First-principles data

La6Al2O (Fm-3m, No. 225) was studied in HSE06, where its density of electronic states g(E) within roughly 0.2 eV on either side of the Fermi level equals 0.713 states/eV per atom.